AgPAsI(110) surface (No. 25), 5.5 Å slab
functional: LDA
remark: doubtful: it includes the strain energy of another functional's geometry
specific surface energy: 0.17 J/m2